optB88-vdW//rev-vdW-DF2 predicts that CCN* → CN* + C* on the Al-terminated θ-CuAl₂ (001) surface (remark: not checked against measurements; the surface itself rearranges) has a reaction energy with each species adsorbed separately of 0.85 eV.
r²SCAN predicts that the vacancy-N pair (V(O)–N(O)) in tetragonal rutile SnO₂ (ground-state configuration in each charge state) (remark: the supercell may bias an open shell's anisotropy; not checked against measurements) has a strain derivative of the defect formation energy, dE_f/dε, for biaxial tension in the (001) plane, q = +2, E_F at the VBM of 1 meV/% and a dE_f/dε (uniaxial stress ∥ [100], tensile ε > 0, q = +2, E_F = E_VBM) of 0 meV/%.
vdW-DF2 gives HfI₄ adsorbed on Ru(0001)-(2×2)-O with 0.25 ML O in hcp hollows (non-dissociative adsorption, θ = 0.99 nm⁻²) (remark: not checked against measurements; partly dissociated, with a bond stretched by over 18%; a bond of the surface opens) an electronic adsorption energy ΔE_ads, exothermic negative of -2.42 eV.
PBE0-D3(BJ)//ωB97X-D3(BJ) gives the ionizing electron–FeF(CO) collision in the gas phase that yields the FeF cation, a neutral CO fragment and 2 free electrons (remark: not checked against measurements) a reaction threshold energy from thermochemistry at 0 K of 9.63 eV.
r²SCAN+rVV10//rev-vdW-DF2 predicts that the reaction Rh(cod)(Cp)* → Rh(cyclo[CH2CH2CHCHCH2CHCHCH])(Cp)* + H* on Rh(111) precovered with 3.8 NH per nm² (1.57 nm² cell, cod: 1,5-cyclooctadiene) (remark: the same calculation in rev-vdW-DF2 missed its lab check on clean surfaces' barriers; the slab's lower magnetic state isn't used) has a reaction barrier measured from the adsorbed reactant of 0.55 eV.
B2GP-PLYP-D3(BJ)//ωB97X-D3(BJ) gives the gas-phase dissociative electron attachment e⁻ + MoCl5(OMe2) → MoCl4(OMe2) + Cl⁻ (remark: not checked against measurements) a reaction threshold energy from thermochemistry at 0 K of -1.56 eV.
rev-vdW-DF2 gives an adsorbed zinc cluster of 2 atoms on single-layer WSe₂ (most favorable adsorption geometry found, cluster unreacted with the surface) (remark: the same calculation in r2SCAN+rVV10 missed its lab check) an E_b/n relative to isolated adatoms (positive = attractive) of 0.04 eV, an E_detach (one atom to an isolated adatom) of 0.08 eV, a formation energy per atom with respect to bulk metal of 0.91 eV and a binding energy per atom relative to free atoms (positive = bound) of 0.19 eV.
rev-vdW-DF2 predicts that the reaction ZrCl* → Zr* + Cl* on Si-terminated ZrSi2(021) (axes c < a < b) has a length of the breaking Zr-Cl bond in the transition state of 3.28 Å, an absolute value of the transition-state imaginary frequency, frozen slab of 127 cm^-1, a net Bader charge of the adsorbate at the transition state of 0.39 e and a zero-point energy contribution to the forward activation barrier of -0.01 eV.